## GaAl2PAs2 [I-4m2]
PET-MAD-S 1.6 (machine-learned potential) results
remark: without LO-TO splitting
ω$_{max}$(Γ): 412 cm⁻¹

## LaGd3S6 [P3m1]
RPBE+U results
magnetization M: 2.10 μB per atom

## Ba2ScNbO6 [P4/mmm]
rSCAN results
enthalpy of formation: -3.35 eV atom⁻¹

## B$_{3}$NP$_{2}$ [Imm2], ε$_{biax}$ = +3% in the (100) plane, all other strains zero
HSE06@PBE results
calculated energy band gap: 1.41 eV